Simulation summary

## hexagonal NaCaLuH₆ [No. 174], at a pressure of 2.5 GPa
PET-OMat-S (machine-learned potential) results
remark: without LO-TO splitting
highest-frequency Γ mode without LO–TO splitting: 1260 1/cm

## orthorhombic FeRu₃Ga₁₂ [No. 38], under biaxial strain of +3.6% in the (001) plane
r2SCAN meta-GGA results
lowest ω_opt(Γ) (< 0 if imaginary): 61.96 1/cm

## hexagonal ScC₂ [No. 191]
GW (G0W0@PBE) results
theoretical band gap: 0.00 eV

## Cd2Be2SSe3 [P3m1]
GGA-PBEsol results
E_f: -0.62 eV per atom

## tetragonal Cd₃TiRh₄ [No. 123]
PET-OMat-S (machine-learned potential) results
E_f: -0.31 eV per atom

## hexagonal Cu₂Zn₄AlSi [No. 187], in the Pt₂Zn₄AlSi lattice
HSE06 hybrid DFT results
DOS near E_F (about ±0.2 eV): 0.253 states/eV per atom

## hexagonal Y₂CS [No. 194]
HSE06 hybrid DFT results
C13: 50.70 GPa
C33: 240.8 GPa
C44: 72.41 GPa
VRH Poisson's ratio: 0.215
aggregate compressional wave velocity V_P: 6.691 km/s
v_t (polycrystal): 4.031 km/s

## CdAl4P4Te [R3m], -2% uniaxial strain along [11-20]
HISS results
theoretical lowest direct band-gap energy E_dir: 1.965 eV
strain energy E_s: 3.444 meV atom⁻¹
axial stress under uniaxial loading (tensile positive): -2.475 GPa

## cubic NbRhGe [No. 216], uniaxial strain ε = +0.5% along [110]
MACE-MPA-0 (machine-learned potential) results
average volume per atom: 18.2 Å³/atom

## tetragonal Y₄Cu₄O₄SSe₃ [No. 99]
GGA-PBEsol results
C13: 63.12 GPa
C33: 116.7 GPa
C44: 31.40 GPa
VRH Poisson's ratio: 0.306
aggregate compressional wave velocity V_P: 4.886 km/s
v_t (polycrystal): 2.582 km/s

## rhombohedral Mg₂Hg₂Se₃Te [No. 160]
DFT-LDA results
remark: doubtful: the gap is so narrow that the bands may be crossed or inverted
theoretical band gap: 0.07 eV

## CsAuHgTe2 [Cmme]
MS2 results
remark: doubtful: it includes the strain energy of another functional's geometry
E_f: -0.47 eV per atom

## Zr2Hf2CoIrSi4 [C222]
r2SCAN meta-GGA results
E_f: -0.59 eV per atom

## tetragonal WNi₃Mg₂ [No. 123]
r2SCAN meta-GGA results
average volume per atom: 13.4 Å³/atom

## tetragonal In₂GaAl₂Sb₅ [No. 119]
AM05 results
remark: doubtful: it includes the strain energy of another functional's geometry
E_f: -0.09 eV per atom

## rhombohedral SnGe [No. 166], at a pressure of 0.5 GPa
r2SCAN meta-GGA results
DOS near E_F (about ±0.2 eV): 0.136 states/eV per atom

## HfSnSe4 [Cm]
HSE06+D3(BJ) results
average volume per atom: 24.4 Å³/atom

## BaSrSn2N4 [I-4]
PBEsol+D3(BJ)-ATM results
incompressibility: 94 GPa

## MgSiO₃ post-perovskite [No. 63], uniaxial strain ε = +2% along [010]
RS-DDH results
theoretical lowest direct band-gap energy E_dir: 8.094 eV
measured: unstrained MgSiO3 (enstatite, Pbca): band gap = 8.8 eV (300 K, normal-incidence specular reflectance)

## tetragonal Cd₄S₂SeTe [No. 121]
OFR2 results
remark: doubtful: it includes the strain energy of another functional's geometry
E_f: -0.63 eV per atom

## monoclinic Zn₂HfO₄ [No. 12], under biaxial strain of +0.5% in the (010) plane
HSE06 hybrid DFT results
theoretical band gap: 4.52 eV

## Cs2TaOBr5 [I4mm]
GGA-PBEsol results
E_f: -1.76 eV per atom

## MgTiO₃ perovskite [No. 62]
r2SCAN meta-GGA results
crystallographic density D_x: 4.058 g/cm3
average nearest-neighbor distance ⟨d_NN⟩: 1.969 Å
cell parameter a: 5.273 Å
lattice parameter b: 7.402 Å
c lattice constant: 5.039 Å
average distance from the Ti site to its 6 nearest neighbors: 1.956 Å
measured: MgTiO3 (R-3): density = 3.85 g/cm³

## rhombohedral Ag₂SrSnCl₆ [No. 146]
AK13 results
mean electronic dielectric constant ε_∞: 3.111
static refractive index n(0) averaged over directions: 1.764
optical birefringence (extraordinary minus ordinary): -0.034